Calculated properties

GaAl2B2N5 (space group R3m) / vdW-DF2 / computed minimum direct energy gap: 4.032 eV